Computed values

PBEsol on r2SCAN geometries run on one excess Al atom in hydrogenated a-SiCN at 21 at.% H, Fermi level at mid-gap (remark: not checked against measurements; the glass is a bond-switching model; no lower charge was tried; the guest binds to a flaw of the glass in some cells; an electronic state is unsure) finished: most stable charge state = 0.00 e
ωB97M-V/SMD//B3LYP-D4 run on fourth transition state in the aqueous cleavage of the Si-N bond of Si(NH2)3-NHCH3 (a cluster model of SiCN) by H3PO4, 3 further explicit waters, etchant at 1 mol/L, associative path; at this point: Si-N breaks finished: Si-N Wiberg bond order (bond to the leaving group) = 0.08, intrinsic atomic orbital charge on the central Si = 1.76 e, intrinsic atomic orbital charge on the leaving N = -0.68 e
optB88-vdW//rev-vdW-DF2 run on H2O(a) + I(a) → HI(a) + OH(a) step at the silicon-terminated (011) plane of the MnP-type phase of RhSi (indexed with b < a < c) (remark: the same calculation in rev-vdW-DF2 missed its lab check; a lower minimum lies just before the saddle; the saddle is mainly another motion than the bond's breaking) finished: activation barrier from the separately adsorbed reactants = 0.36 eV
ωB97M-V/SMD//B3LYP-D4 with no outer waters run on the aqueous equilibrium [WO(O2)2(OH)2]²⁻ + H2O2 ⇌ [WO(O2)3]²⁻ + 2 H2O, ligand, in any protonation state: peroxide (remark: not checked against measurements, and ωB97M-V/SMD's mean absolute error on binding constants is 8.1 log units) finished: log10 of the equilibrium constant at 25 °C = 5.0, standard Gibbs energy of reaction at 25 °C = -28.6 kJ/mol
transition-state theory on HSE06-D3(BJ)//r2SCAN+rVV10 run on a-Si3N4 with 4.3 NH2/nm² and 4.3 NH/nm², reaction C5H9O2* + H* → tBuCOOH at a full inhibitor layer of pivalic acid (bound by tBuCOOH + NH2* → C5H9O2* + NH3; 3.4 per nm²), 1.16 nm² cell (remark: r2SCAN+rVV10 missed its lab check on layers' densities and losses; its edge-sharing tetrahedra may be unusually reactive; one patch of a glass that a learned potential made; the slab has a lower form) finished: Arrhenius activation energy of desorption of the gaseous product (250 °C) = 2.16 eV, log10 of the rate constant of desorption of the gaseous product in s⁻¹ (250 °C) = -1.3
transition-state theory on r2SCAN+rVV10 run on amorphous SiO2 slab bearing 4.1 surface Si-CH3 groups per nm², reaction Ru(tmm)(CO)3 → Ru(tmm)(CO)2* + CO (Ru(tmm)(CO)3 = tricarbonyl(trimethylenemethane)ruthenium), 1.45 nm² cell, gas at 10 Pa (remark: this method missed its lab check on sticking probabilities; may include the release of crowding strain; one patch of a glass that a learned potential made; the saddle may be that of another motion; the slab may have a lower form) finished: log10 of the net rate per site in s⁻¹, ignoring competing reactions (150 °C) = -15.2, log10 of the net rate per site in s⁻¹, ignoring competing reactions (250 °C) = -12.0, log10 of the net rate per site in s⁻¹, ignoring competing reactions (350 °C) = -9.7, log10 of the net rate per site in s⁻¹, ignoring competing reactions (450 °C) = -8.1
ωB97M-V/SMD//B3LYP-D4 run on Si–H bond scission by HF(aq) in the Si(SiH3)(SnH3)(OH)–H cluster model of SiGeSn, 3 further explicit waters, etchant at 1 mol/L, associative path (remark: this method missed its lab check) finished: Gibbs energy barrier at 25 °C (largest rise from the reactants or any minimum reached first) = 67.4 kJ/mol, log10 of the Eyring rate per bond in s⁻¹ (25 °C, 1 mol/L of etchant) = 1.0, log10 of the second-order Eyring rate constant per bond in L mol⁻¹ s⁻¹ (25 °C, dilute limit) = 1.0
r2SCAN run on alpha-aluminium oxide, pair made of interstitial O and interstitial O, charge -2, atom: O with 1 O at 1.42 Å and 2 Al at 1.81 Å, part of the defect finished: Bader charge of O (ground state) = -0.92 e, change in the Bader charge of O (from the perfect crystal) = 0.75 e
HSE06-D3(BJ)//r2SCAN+rVV10 run on H-terminated Si(001)-(2×1) except at the reaction site, reaction SiH2Cl* + H* → SiH2* + HCl(g) (elimination from an adsorbed fragment; the group's Cl leaves with the other site's H, and its Si atom bonds to that site) at neighbouring atoms of two dimers in one row (Si-SiH2Cl and Si-H), 2.36 nm² cell (remark: not checked against measurements) finished: reaction energy (to the separated products) = 2.04 eV, reaction energy (to the adsorbed products, before desorption) = 1.79 eV, desorption energy of the gaseous product = 0.24 eV
r2SCAN run on amorphous phase of In-Ga-Zn-O with 1:3:2 cation stoichiometry, Ga atom (bonded to 5 O; 3.66 Å from the defect) at an O vacancy holding one H (charge -1; as H on metal; the missing O was bonded to 3 Ga and 1 Zn; nearest metals Ga at 2.0 Å, Ga at 2.2 Å, Ga at 2.4 Å, Zn at 2.4 Å and Ga at 3.0 Å) (remark: not checked against measurements; a learned potential made the glass; it may ionize in a larger cell; metals trap two of the electrons, and in HSE06 such forms are almost never as stable as charge +1; includes a lasting rearrangement of the glass; without the cell's charged background, about 0.2 eV higher per unit of positive charge; with the core hole its sign may differ) finished: initial-state Ga 1s binding-energy shift (relative to its element's mean in the defect-free film) = -0.17 eV, initial-state Ga 1s binding-energy shift (relative to the same atom without the defect) = -0.21 eV
optB88-vdW//r2SCAN+rVV10 run on clean (100) surface of TiN, reaction MoOF4 → MoOF3* + F* at a full inhibitor layer of acetylacetone (enol) (bound by Hacac → C5H7O2* + ½ H2; 3.4 per nm²), 1.78 nm² cell (remark: not checked against measurements) finished: transition-state energy (relative to the separated reactants) = 0.03 eV, shift of the transition-state energy by the inhibitor (inhibited less uninhibited surface, each at its best site) = 3.58 eV, reaction energy (from the separated reactants to the adsorbed products) = -1.32 eV
HSE06 (relaxed in HSE06) run on single N-for-O substitution in an amorphous oxide with cation composition In:Ga:Zn = 5:1:3, at an O site originally bonded to Zn at 1.99 Å, In at 2.05 Å, In at 2.09 Å (remark: a learned potential made the glass; not checked against measurements, and a related check on crystals missed; one site in one model) finished: effective correlation energy U = 1.23 eV
B2GP-PLYP-D3(BJ)//ωB97X-D3(BJ) run on gas-phase dissociative ionization e⁻ + Mo(NtBu)Cl2 → Mo(NtBu)Cl⁺ + Cl + 2 e⁻ (remark: not checked against measurements; spin-contaminated) finished: thermochemical threshold energy at 0 K = 11.62 eV
HSE06 (relaxed in HSE06) run on V_O defect in amorphous InGaZnO4 generated with a cooling rate of 270 K/ps, 168-atom sample no. 3, Fermi level at the conduction band minimum, against ½O2 (remark: a learned potential made the glass; not checked against measurements) finished: formation energy at the most stable site (charge +2) = 2.40 eV, formation energy at the most stable site (charge 0) = 2.01 eV
r2SCAN+rVV10 run on the 180° domain wall on (110) in tetragonal PbTiO3, at -1% biaxial strain across the polar axis (remark: not checked against measurements) finished: wall energy = 235.2 mJ/m², barrier for the whole wall to move one step = 209.8 mJ/m², change in polarization across the wall = 212.5 μC/cm², expansion across the wall = 2 pm, largest Bloch-like polar displacement in the wall = 0.000 Å
DD-RSH-CAM run on GeAsSe (Pnna), interstitial Co (remark: a lower state may be missing; less sure for a partly filled d or f shell; this method missed its lab check) finished: transition level above valence band (+2/+1) = 1.99 eV, transition level below conduction band (+2/+1) = 0.49 eV